Simulation summary

HSEsol run on Tc3GaAl2Si3 (Pmmn, No. 59) finished: calculated band gap = 1.31 eV
r2SCAN run on RaPo (Fm-3m) finished: density = 7.12 g/cm³, energy above competing phases = -270 meV/atom, cohesive energy = 3.59 eV/atom
r2SCAN run on SrTcO3 (Imma) finished: volume = 12.4 Å³/atom
r2SCAN run on TlPO3 (P-421c, No. 114) finished: net magnetic moment = 0.00 μB/atom
r²SCAN+U run on Tl2Mo4O13 (P31c) finished: density = 5.00 g/cm³
Boltzmann equation in r²SCAN+U run on PbCu2O2 (C2/c, No. 15), temperature: 300 finished: mean lattice thermal conductivity at 300 K by the Boltzmann equation in r2SCAN+U = 2.84 W/(m K), lattice thermal conductivity in its worst direction at 300 K by the Boltzmann equation in r2SCAN+U = 2.48 W/(m K), ratio of the best direction's lattice thermal conductivity to the worst's at 300 K by the Boltzmann equation in r2SCAN+U = 1.40, mean width of the phonons, as a share of their frequency, at 300 K by the Boltzmann equation in r2SCAN+U = 2.19 %, share of the lattice thermal conductivity that is tunnelling between modes at 300 K by the Boltzmann equation in r2SCAN+U = 5.69 %
r2SCAN run on Cu6AlSi (Pmm2, No. 25), (001)-oriented surface finished: surface energy = 1.32 J/m2
r2SCAN run on Co2NiGaSn2 (Cmmm) finished: formation energy = -0.07 eV/atom